Calculated properties

Formula & Space group & System & Functional & Remark & Result \\
\hline
MoF6 adsorbed on Mo(110) precovered with 10.7 Si per nm² & - & 1.12 nm² cell & r²SCAN+rVV10//rev-vdW-DF2 & the same calculation in rev-vdW-DF2 missed its lab check on clean surfaces; the surface itself rearranges & chemisorption or physisorption energy (negative if bound) -2.77 eV; change in adsorption energy relative to the clean surface (positive = weaker binding) 0.61 eV \\
ZnGaInO₄ & P2/m & H–vacancy defect pair (Hᵢ–v(In)), row-ordered Ga/Zn, charge state -2, Cs symmetry & HSE06 at r²SCAN's lattice & - & d(H–O) at the defect 0.971 Å \\
AlZnY & P6₃/mmc & geometry optimized at the r²SCAN level & r²SCAN & - & product of bulk resistivity and electron mean free path for current along a, with constant mean free path 14.4 ×10⁻¹⁶ Ω m²; c-axis ρ₀λ figure of merit in the constant-mean-free-path approximation 18.4 ×10⁻¹⁶ Ω m²; ρλ (constant λ, from direction-averaged σ) 15.5 ×10⁻¹⁶ Ω m² \\
AlCu₃ & Pmmn & migration of a lattice Cu atom into a neighboring V_Cu site, hop by (-0.5, -0.25, 0.17) in crystal coordinates, 2.57 Å long, Cu sites 2b → 4e, axes chosen so that a < b & r²SCAN + a wind-force scattering model & this method missed its lab check & electron-wind coefficient K = Z*_wind ρ for current along the jump (negative for a push along the electron flow) -69 μΩ-cm; electron-wind coefficient K = Z*_wind ρ for current along a (negative for a push along the electron flow) -92 μΩ-cm; wind effective valence–resistivity product K for current parallel to b (negative for momentum transfer that pushes the atom along the electron flow) -20 μΩ-cm \\
gaseous MoCl4(NEtMe) & - & name: tetrachloro(ethylmethylamido)molybdenum & ωB97X-D3(BJ) & - & q_Hirshfeld(Mo) 0.67 e; minimum Hirshfeld atomic charge q(Cl) -0.27 e; maximum Hirshfeld atomic charge q_max(Cl) -0.17 e; Hirshfeld charge of the ethylmethylamido group 0.20 e; integrated spin density on the Mo atom (Hirshfeld partitioning) 0.83; minimum Hirshfeld spin population on any Cl atom 0.04 \\
an isolated pair of neutral Ru and Pb atoms & - & lowest electronic state found, spin-unrestricted & scalar-relativistic r²SCAN & - & ⟨S²⟩ value at R = 0.4 Å 0.00; ⟨S²⟩ value at R = 0.45 Å 2.01; ⟨S²⟩ value at R = 0.5 Å 1.00; ⟨S²⟩ value at R = 0.6 Å 0.00; ⟨S²⟩ value at R = 0.7 Å 0.00; ⟨S²⟩ value at R = 0.8 Å 0.00 \\
Co(PF₃)* dissociation to Co* + PF₃* over Al/Co-terminated CoAl(110) & - & - & optB88-vdW//rev-vdW-DF2 & this method puts whole depositions too far uphill; the program warned about an electronic state & ΔEr (each adsorbed species calculated separately) -0.66 eV \\
LaF₃(0001) surface & - & reaction La(dmae)* + 2 F* → La vacancy + LaF2(dmae)(g) (dmae = 2-dimethylaminoethoxide) at a top La atom (originally bonded to 9 F), periodic surface cell, 1.33 nm² in area & HSE06-D3(BJ)//r²SCAN+rVV10 & not checked against measurements & etch product desorption energy 6.22 eV \\
interstitial O₂ molecule in a-InGaZnO of composition In:Ga:Zn = 2:1:1 & - & void-adjacent site, q = 0 geometry: triplet O₂, d(O–In) = 2.43 Å, no metal bond on the second O & DD-PBE0 & a learned potential made the glass; not checked against measurements, and a related check on crystals missed; one site in one model & correlation energy U 0.61 eV \\
amorphous SiO₂ with 4.1 OH/nm² & - & reaction O-H* + GeCl4 → O-GeCl3* + HCl, surface cell area 1.45 nm², p = 10 Pa & transition-state theory on optB88-vdW//r²SCAN+rVV10 & r2SCAN+rVV10 missed its lab check on sticking probabilities; a higher saddle may lie on the way; one patch of a glass that a learned potential made; the adsorbed and transition states count from slightly different forms of the surface; the slab has a lower form & log10 of the site-normalized net reaction rate in s⁻¹ at 150 °C, with competing channels neglected -4.3; log10 of the site-normalized net reaction rate in s⁻¹ at 250 °C, with competing channels neglected -3.6; log10 of the site-normalized net reaction rate in s⁻¹ at 350 °C, with competing channels neglected -3.1; log10 of the site-normalized net reaction rate in s⁻¹ at 450 °C, with competing channels neglected -2.7 \\
gas-phase reaction BH2OH → BHO + H2 & - & - & transition-state theory on ωB97M-V//PBE0-D3(BJ) with Lindemann falloff & this method missed its lab check on main-group rates & log10 of the rate coefficient in s⁻¹ at 300 °C with N₂ as bath gas at 100 Pa -9.7 \\
the reaction NbCl4* → NbCl3* + Cl* on Si-terminated NbSi2(10-12) & - & - & r²SCAN+rVV10//rev-vdW-DF2 & the same calculation in rev-vdW-DF2 missed its lab check; the saddle is mainly another motion than the bond's breaking & activation barrier relative to the adsorbed reactant 0.17 eV \\